Computed values

With r²SCAN, we obtain for IrMgO4 (Pnc2) a fractional change in magnetic moment per fractional change in volume of 0.90 and a modulus of hydrostatic compression of 160 GPa.
With r2SCAN+U, we obtain for V3Li2SbO8 (R-3m) an electron effective mass in the ab plane of 30 m0.
Calculations on Sn4AgPd3La2 (P-4m2) with r²SCAN yield a plasma frequency of 4.76 eV, a Fermi velocity vF (rms) of 6.89 ×10⁵ m/s, an interconnect figure of merit ρλ of 15.2 ×10⁻¹⁶ Ω m², a minimum plasma frequency of 4.03 eV, a maximum plasma energy ħω_p of 5.09 eV and a resistivity scaling figure of merit ρλ for the best axis of 13.2 ×10⁻¹⁶ Ω m².
Calculations on GaAuSr (P-6m2) with r²SCAN (remark: metallic, and in good metals electrons carry most of the heat) yield a bulk-to-shear modulus ratio of 2.38, a longitudinal sound velocity vL of 3.27 km/s, a transverse elastic wave velocity vt of 1.70 km/s, a mean acoustic wave velocity of 1.90 km/s, a θD of 193 K and a minimum lattice thermal conductivity of 0.43 W m-1 K-1.